{"compound": "Ti(OMe)4 adsorbed on bare RuAl(110)", "system": "coverage 1.00 per nm², intact", "method": "r²SCAN+rVV10", "length of the shortest adsorbate-to-surface Ti-Ru bond [Å]": 2.37, "length of the shortest adsorbate-to-surface O-Ru bond [Å]": 2.12, "length of the shortest adsorbate-to-surface O-Al bond [Å]": 1.87, "largest-magnitude change in Ti-O bond length on adsorption (signed) [Å]": 0.266, "largest-magnitude change in C-H bond length on adsorption (signed) [Å]": 0.040, "largest-magnitude change in C-O bond length on adsorption (signed) [Å]": 0.022}
{"compound": "TiCl4 adsorbate on the clean (0001) surface of ruthenium", "system": "coverage 0.99 per nm², intact", "method": "rev-vdW-DF2", "length of the shortest adsorbate-to-surface Ti-Ru bond [Å]": 2.20}